Zr$_2$N (P4$_2$/mnm) (same cell size and shape as Ti$_2$N) was studied in DFT-r2SCAN, where its density of states within about 0.2 eV of the Fermi level equals 0.502 states/eV per atom, its Drude plasma energy (mean over directions) equals 5.612 eV, its Drude plasma energy (in the basal plane) equals 4.992 eV, its Drude plasma energy (along c) equals 6.681 eV, its resistivity times mean free path, ρλ (mean over directions) equals 8.862 10⁻¹⁶ Ω m² and its resistivity times mean free path, ρλ (in the basal plane) equals 10.96 10⁻¹⁶ Ω m².
Within optB86b-vdW, Ti4RhCu (Cmmm) is found to have a density of states within about 0.2 eV of the Fermi level of 0.551 states/eV per atom.
Within DFT-HSE06, Sr$_2$PtGe (Amm2) is found to have a density of states within about 0.2 eV of the Fermi level of 0.397 states/eV per atom and a mean Fermi velocity of 3.936 10⁵ m/s.
Within DFT-PBEsol, In$_2$Ga$_2$As$_3$Sb (R3m) is found to have a density of states within about 0.2 eV of the Fermi level of 0.037 states/eV per atom, a shear modulus (Hill average) of 29.56 GPa, a Young's modulus (Hill average) of 75.58 GPa, an elastic constant C11 of 100.2 GPa, an elastic constant C12 of 37.81 GPa and an elastic constant C13 of 31.07 GPa.
PdAgC$_2$ (R-3m) was studied in DFT (LDA), where its density of states within about 0.2 eV of the Fermi level equals 0.491 states/eV per atom and its mean Fermi velocity equals 3.717 10⁵ m/s.
Within BEEF-vdW, ZnAl (R-3m) is found to have a density of states within about 0.2 eV of the Fermi level of 0.337 states/eV per atom, a Drude plasma energy (mean over directions) of 10.33 eV, a Drude plasma energy (in the basal plane) of 9.919 eV, a Drude plasma energy (along c) of 11.11 eV, a resistivity times mean free path, ρλ (mean over directions) of 6.711 10⁻¹⁶ Ω m² and a resistivity times mean free path, ρλ (in the basal plane) of 7.060 10⁻¹⁶ Ω m².
ScAg$_5$ (P-62m) was studied in DFT-PBEsol, where its density of states within about 0.2 eV of the Fermi level equals 0.518 states/eV per atom, its shear modulus (Hill average) equals 35.51 GPa, its Young's modulus (Hill average) equals 96.21 GPa, its elastic constant C11 equals 168.4 GPa, its elastic constant C12 equals 98.54 GPa and its elastic constant C13 equals 68.42 GPa.
Within rMS-RPBEl, NiCuTe (F-43m) (-3% (001) biaxial strain) is found to have a density of states within about 0.2 eV of the Fermi level of 0.488 states/eV per atom, a mean Fermi velocity of 5.988 10⁵ m/s, an energy relative to the unstrained cell of 8.981 meV/atom and a mean in-plane stress, positive in tension of -2.280 GPa.
titanium monosulphide (P6$_3$/mmc) (-2.4% uniaxial deformation along [1-100]) was studied in DFT-PBEsol, where its density of states within about 0.2 eV of the Fermi level equals 0.495 states/eV per atom, its mean Fermi velocity equals 2.799 10⁵ m/s, its energy relative to the unstrained cell equals 4.206 meV/atom and its uniaxial stress, positive in tension equals -4.459 GPa.
Mg$_5$Au$_3$ (Cmmm) was studied in HISS, where its density of states within about 0.2 eV of the Fermi level equals 0.264 states/eV per atom.
MgNb$_2$Ni$_3$ (P4/mmm) (-0.8% (001) biaxial strain) was studied in MGGAC, where its density of states within about 0.2 eV of the Fermi level equals 0.649 states/eV per atom.
Within DFT-HSE06, SrRh$_2$Ge$_2$ (I4/mmm) is found to have a density of states within about 0.2 eV of the Fermi level of 0.226 states/eV per atom.